Simulation summary

With DD-r2SCAN, we obtain for Li on the In site in bixbyite In₂O₃ [Ia3̄] (on the In site with 6 O neighbours at a mean 2.19 Å, net spin 1 μB at charge -1 and 0 μB at charge -2) (remark: one charge is never the lowest (negative U); the host also self-traps holes; such barriers missed their lab check, and real ones can be far lower) a Marcus hole-capture barrier, q = -2 of 0.12 eV.